Computed values

We ran PBE on orthorhombic Li$_2$Al (Cmcm) and found that its density of electronic states g(E) within roughly 0.2 eV on either side of the Fermi level is 0.263 states/eV per atom.